DFT results

1. BCl$_{3}$ adsorbed on Ir(111)-(2×2)-O with 0.25 ML O in fcc hollows, coverage 0.98 × 10¹⁴ cm⁻², molecular state: r2SCAN+rVV10 (remark: not checked against measurements; partly dissociated, with a bond stretched by over 18%; a bond of the surface opens) E$_{slab}$+ads − E$_{slab}$ − E$_{ads}$,free -2.20 eV
2. gas-phase dissociation ZrCl3(dmp) → ZrCl2(dmp) + Cl, dmp: 3-dimethylaminopropyl: r2SCAN-D4//ωB97X-D3(BJ) (remark: not checked against measurements) D_0 4.94 eV
3. the gas-phase reaction Mo(OEt)6 → Mo(OH)(OEt)5 + C2H4: ωB97M(2)//PBE0-D3(BJ) (remark: not checked against measurements) enthalpy of activation, ΔH‡, at T = 298 K for one step 246.6 kJ/mol
4. non-crystalline In-Zn oxide of metal composition In:Zn = 2:1, O atom (of a hydroxyl; neighbours In at 2.16 Å (which has 6 O), In at 2.30 Å (6 O); H at 0.984 Å; 0.98 Å from the defect) at interstitial H (charge -1; as a hydroxyl; nearest metals Zn at 2.2 Å, In at 2.6 Å, Zn at 2.9 Å, In at 3.1 Å and In at 3.1 Å): HSE06 on r2SCAN geometries (remark: such values missed their lab check; a learned potential made the glass; the structure isn't a minimum in HSE06; it may ionize in a larger cell; metals trap two of the electrons, and in HSE06 such forms are almost never as stable as charge +1; includes a lasting rearrangement of the glass) ¹⁷O quadrupole coupling C_Q (eQV_zz/h) -6.48 MHz, asymmetry parameter of the nuclear quadrupole interaction 0.57
5. beta-Si$_{3}$N$_{4}$ (P6$_{3}$/m, no. 176), N monovacancy, N site surrounded by 3 Si atoms averaging 1.74 Å away, m$_{tot}$(q = -2) = 1 μB, m$_{tot}$(q = -3) = 0 μB: HISS mass-weighted structural difference ΔQ = (Σ m$_{i}$ ΔR_i²)^½ between charge states -2 and -3 1.65 amu^½ Å, max. atomic displacement, -2/-3 0.16 Å
6. InGaZnO4 (R3m) with W on 25% of the In sites (3.1×10²¹ cm⁻³), crystal with Ga and Zn in separate layers, periodic array of neutral dopants, at the undoped r2SCAN lattice, no spin-orbit coupling: TASK on r2SCAN geometries (remark: not checked against measurements; dopant states pin the Fermi level, so the carrier count is an estimate) conduction band velocity renormalization v/v$_{undoped}$ at the nominal Fermi level for one electron per dopant (corrected for Brillouin-zone folding) 0.97, retained spectral weight (unfolded conduction band, at the level for 1 electron/dopant) 94 %, W-derived fraction of the conduction band (CB) at the nominal Fermi level for one electron per impurity 2.5 %, site-projected conduction-band weight (replaced atom, before doping, at the level reached with one electron per dopant) 5.8 %
7. amorphous InGaZnO4, O atom (bonded to 1 Ga and 2 Zn; 3.24 Å from the defect) at interstitial H (charge +1; as a hydroxyl; nearest metals In at 2.5 Å, Ga at 2.6 Å, Ga at 2.7 Å, Zn at 2.7 Å and In at 3.0 Å): DFT-r2SCAN (remark: such values missed their lab check; a learned potential made the glass) ¹⁷O quadrupole coupling C_Q (eQV_zz/h) 4.90 MHz, asymmetry parameter of the nuclear quadrupole interaction 0.47
8. AlN(10-10) passivated with NH$_{2}$ on Al and H on N, one on each top-layer atom, reaction N-AlMe2* + N2H4 → N-AlMe(NHNH2)* + CH4 (co-reactant's ligand exchange; following N-H* + AlMe3 → N-AlMe2* + CH4; the grafted Al is bonded to one N and one NH2 of the surface), slab model with a 0.93 nm² lateral cell: r2SCAN+rVV10 (remark: the saddle covers only part of the step) ΔZPE‡ (transition state minus adsorbed state) -0.13 eV, ZPE correction to the transition state energy, referenced to the separated reactants -0.09 eV
9. reaction Ta(HN(CH3)2)(N(CH3)2)(NH2)* → Ta(N(CH3)2)(NH2)* + HN(CH3)2* on N-terminated ε-TaN(10-11): rev-vdW-DF2 (remark: this method missed its lab check) E$_{TS}$ − E$_{IS}$, with the adsorbed reactant as initial state 0.80 eV
10. Si-I, Sn–vacancy pair ($\mathrm{Sn_{Si}}$–$\mathrm{V_{Si}}$), minimum-energy geometry along the jump path: DFT-PBEsol (remark: the same calculation in r2SCAN missed its lab check) relaxation volume for q = -1, E$_{F}$ at the VBM -12.9 Å³, relaxation volume at charge -1, Fermi level at the bottom of the conduction band -9.9 Å³
11. amorphous In-Ga-Zn-O (In:Ga:Zn = 4:1:1), O atom (bonded to 3 In and 1 Zn; 2.80 Å from the defect) at an O vacancy (charge +2; the missing O was bonded to 3 In and 1 Zn; nearest metals In at 2.3 Å, In at 2.4 Å, In at 2.4 Å, Zn at 2.7 Å and Ga at 3.6 Å): DFT-r2SCAN (remark: such values missed their lab check; a learned potential made the glass; includes a lasting rearrangement of the glass) ¹⁷O quadrupole coupling C_Q (eQV_zz/h) -3.86 MHz, asymmetry parameter of the nuclear quadrupole interaction 0.36
12. amorphous In-Ga-Zn-O (In:Ga:Zn = 5:1:6), In atom (bonded to 6 O; 2.91 Å from the defect) at interstitial H (charge +1; as a hydroxyl; nearest metals Zn at 2.3 Å, Zn at 2.5 Å, In at 2.5 Å, In at 2.7 Å and In at 2.9 Å): HSE06 on r2SCAN geometries (remark: such values missed their lab check, which had only other elements; a learned potential made the glass) ¹¹⁵In nuclear quadrupole coupling constant (C_Q) 159 MHz
13. polar dissociation of an isolated HC$_{3}$N molecule to NCC⁻ and CH⁺ by electron impact, parent molecule: cyanoacetylene: r2SCAN-D4//ωB97X-D3(BJ) (remark: not checked against measurements) thermochemical threshold at 0 K 17.19 eV
14. PH$_{2}$ adsorbed on the Al/Co-terminated CoAl(110) surface: r2SCAN+rVV10//rev-vdW-DF2 (remark: the same calculation in rev-vdW-DF2 missed its lab check; the slab's lower magnetic state isn't used) E$_{f}$ (vs. PH$_{3}$(g), H$_{2}$(g)) -2.32 eV
15. hydrogenated amorphous silicon carbonitride (SiCN:H) with 21% H (modelled as Si46N32C26H28), reaction Si-C + H2O → Si-OH + H-C of one molecule with one Si-C bond, at one 1.9 Å bond picked as typical, with the attacked Si bonded to 2 N and 2 C, and the leaving C to 2 H and 2 Si at angles of 107°, 110° and 112° to the bond, in the product: r2SCAN+rVV10 (remark: the glass is a bond-switching model) interatomic distance from the attacked Si center to the leaving-group C 3.32 Å, d(Si–O) between the attacked atom and the O from the molecule 1.63 Å, O(molecule)–H(transferred) distance 2.02 Å, d(C_leaving–H_transferred) 1.08 Å
16. α-cristobalite SiO2(101) with 4.9 F per nm², ligand transfer F* + GeCl4 → Cl* + GeFCl3, which hands Cl to a top Si atom (originally bonded to 3 O and 1 F), 1.63 nm² cell: HSE06-D3(BJ)//r2SCAN+rVV10 (remark: not checked against measurements) adsorption energy E$_{ads}$ prior to reaction, with negative values for exothermic adsorption -0.43 eV, ΔE$_{rxn}$ (separated reactants → separated products) 0.59 eV, E(adsorbed products) − E(separated reactants) 0.27 eV, E$_{des}$ of the gaseous product 0.32 eV
17. polar orthorhombic ZrO$_{2}$ (space group 29) with cation-site Sc at 6.25% and compensating O vacancies on 1.56% of the O sublattice, (001)-oriented film at +1% epitaxial strain, biaxial, one Zr$_{30}$Sc$_{2}$O$_{63}$ special quasirandom structure, uniform switching through the t-phase: r2SCAN+rVV10 mean anion–cation relative displacement 0.523 Å, effective charge of an anion over its travel -1.93 e
18. Sr-substituted wurtzite ZnO (8.33% cation-site substitution), fully relaxed, single Zn$_{44}$Sr$_{4}$O$_{48}$ SQS, single domain: DFT-HSE06 (remark: not checked against measurements) elastic stiffness C$_{11}$ 191 GPa, elastic stiffness C$_{12}$ 112 GPa, elastic stiffness C$_{13}$ 99 GPa, elastic stiffness C$_{33}$ 190 GPa, elastic stiffness C$_{44}$ 39 GPa
19. pristine W(110), inhibitor layer of trichloro(propyl)silane (bound by Si(nPr)Cl3 → SiC3H7* + 3 Cl*), 1.48 nm² of surface per supercell: optB88-vdW//r2SCAN+rVV10 (remark: r2SCAN+rVV10 missed its lab check on layers' densities and losses) coverage-dependent reaction energy per added molecule (0 to 0.7 molecules per nm²) -4.84 eV, coverage-dependent reaction energy per added molecule (0.7 to 1.3 molecules per nm²) -4.59 eV, coverage-dependent reaction energy per added molecule (1.3 to 2 molecules per nm²) -3.28 eV
20. La$_{3}$ZrSb$_{5}$ (P6$_{3}$/mcm, no. 193), structure optimized with r2SCAN: r2SCAN+SOC (remark: without dispersion, so weakly bound layers or chains may lie too far apart) G/A (ballistic) across (0001) 0.276 ×10¹⁵ S/m², G/A (ballistic) across (10-10) 0.100 ×10¹⁵ S/m², G/A (ballistic) across (11-20) 0.103 ×10¹⁵ S/m², G/A (ballistic) across (10-11) 0.238 ×10¹⁵ S/m²
21. cation-deficient wurtzite Al$_{0.75}$Sc$_{0.25}$N with 6.25% of cation sites vacant to compensate Si on 18.8% of cation sites, fully relaxed, single Al$_{24}$Sc$_{12}$Si$_{9}$N$_{48}$ SQS: r2SCAN+rVV10 mean Z* of Al normal to the c axis 2.64 e, mean c-axis Born effective charge of Al 2.79 e, mean Z* of Si normal to the c axis 3.29 e, mean c-axis Born effective charge of Si 3.34 e, mean Z* of Sc normal to the c axis 3.06 e, mean c-axis Born effective charge of Sc 3.39 e
22. isolated neutral Be–As diatomic system, different orbitals for different spins, lowest state found: scalar-relativistic r2SCAN expectation value of S² at a separation of 0.8 Å 0.76, expectation value of S² at a separation of 0.9 Å 0.76, expectation value of S² at a separation of 1 Å 0.76, expectation value of S² at a separation of 1.1 Å 0.76, expectation value of S² at a separation of 1.2 Å 0.76, expectation value of S² at a separation of 1.3 Å 0.76
23. SrAlGe (P-6m2, no. 187), structure optimized with r2SCAN: LAK (remark: the lattice has imaginary phonons at 295 K in one or more functionals) product of bulk resistivity and electron mean free path for current along a, with constant mean free path 17.7 ×10⁻¹⁶ Ω m², (ρ₀λ)_c, constant mean free path 27.1 ×10⁻¹⁶ Ω m², ρ$_{0λ}$ from the directionally averaged conductivity in the constant-mean-free-path approximation 20.0 ×10⁻¹⁶ Ω m²
24. gaseous FeOF, name: fluorooxoiron: ωB97X-D3(BJ) (remark: a ground state's spin is unsure) zero-point energy correction 0.100 eV